Calculated properties

[r²SCAN+rVV10] rock salt Al0.75Sc0.25N with Lu on 4.17% of the cation sites, stress-free, one quasi-random Al34Sc12Lu2N48 cell: V per cation = 18.61 Å³
[r²SCAN+rVV10] polar o-phase ZrO2 with Ce on 12.5% of cation sites, the dopants occupying neighbouring cation planes one after another, perpendicular to the Pca2_1 c axis, stress-free, Zr28Ce4O64 cell, uniform polarization reversal through the tetragonal structure: transition-state volume per cation = 34.82 Å³, calculated band-gap energy (at the transition state) = 2.42 eV
[r²SCAN+rVV10] HfO2 (Pca2₁), (001) film at -2% biaxial strain, lowest unconstrained path found for polarization reversal in 32 formula units: transition-state volume per cation = 32.23 Å³, calculated band-gap energy (at the transition state) = 5.00 eV
[r²SCAN+rVV10] zinc blende Al0.67Sc0.33N with Y on 8.33% of the cation sites, stress-free, one quasi-random Al28Sc16Y4N48 cell: V per cation = 24.36 Å³
[r²SCAN+rVV10] P42/nmc-phase Hf0.5Zr0.5O2 with 6.25% Sn cation substitution and uncompensated vacancies on 3.12% of the O sites, stress-free, one quasi-random Hf15Zr15Sn2O62 cell: V per cation = 33.43 Å³
[r²SCAN+rVV10] polar orthorhombic (Pca21) Hf0.5Zr0.5O2 with Gd on 6.25% of the cation sites and compensating vacancies on 1.56% of the O sites, (111) film at -2% biaxial strain, one quasi-random Hf15Zr15Gd2O63 cell, lowest unconstrained path found for polarization reversal in 32 formula units (remark: 4f levels left out): transition-state volume per cation = 33.44 Å³, calculated band-gap energy (at the transition state) = 3.68 eV
[r²SCAN+rVV10] polar orthorhombic (Pca21) HfO2 with Mg on 3.12% of the cation sites and compensating vacancies on 1.56% of the O sites, (001) film at +1% biaxial strain, one quasi-random Hf31MgO63 cell: V per cation = 33.57 Å³, mean polar displacement of the anions from their fluorite sites = 0.264 angstrom, average in-plane normal stress, (σ_1 + σ_2)/2, tension positive = 4.5 GPa
[r²SCAN+rVV10] Gd-doped tetragonal (P42/nmc) HfO2 with Gd on 6.25% of cation sites and compensating vacancies on 1.56% of O sites, clamped to the polar phase's (111) plane at -3% biaxial strain, in its own lowest orientation, one quasi-random Hf30Gd2O63 cell (remark: the tetragonal cell is distorted, and is tetragonal only on average): V per cation = 34.14 Å³, average in-plane normal stress, (σ_1 + σ_2)/2, tension positive = 0.0 GPa
[r²SCAN+rVV10] Mg/Nb co-substituted wurtzite GaN with cation-site fractions of 33.3% Mg and 16.7% Nb, stress-free, one quasi-random Ga24Mg16Nb8N48 cell: V per cation = 24.48 Å³, ratio of lattice constants c/a = 1.573, mean u parameter = 0.3851
[r²SCAN+rVV10] polar orthorhombic (Pca21) HfO2 with In on 12.5% of the cation sites and compensating vacancies on 3.12% of the O sites, stress-free, one quasi-random Hf28In4O62 cell, lowest unconstrained path found for polarization reversal in 32 formula units (remark: the saddle is unconfirmed): transition-state volume per cation = 33.28 Å³, calculated band-gap energy (at the transition state) = 4.39 eV
[r²SCAN+rVV10] B3-type AlN with B at 6.25% cation-site occupancy, stress-free, one quasi-random Al45B3N48 cell: V per cation = 20.17 Å³
[r²SCAN+rVV10] layered hexagonal (held flat) ZnO with Cd on 41.7% of the cation sites, stress-free, one quasi-random Zn28Cd20O48 cell: V per cation = 25.59 Å³, ratio of lattice constants c/a = 1.283